formula  system  functional  remark  initial-state In 1s core-level shift (CLS) from the mean In binding energy in the defect-free film [eV]  In 1s binding energy shift in the initial-state approximation, relative to the same atom without the defect [eV]
amorphous InGaZnO4 with a low mass density of 5.53 g cm⁻³  In atom (bonded to 4 O; 3.39 Å from the defect) at an O vacancy (charge 0; the missing O was bonded to 1 In, 1 Ga and 1 Zn; nearest metals Zn at 2.2 Å, In at 2.2 Å, Ga at 2.6 Å, Zn at 3.2 Å and Zn at 3.3 Å)  r2SCAN  not checked against measurements; a learned potential made the glass; it may ionize in a larger cell; with the core hole its sign may differ  0.10  -0.15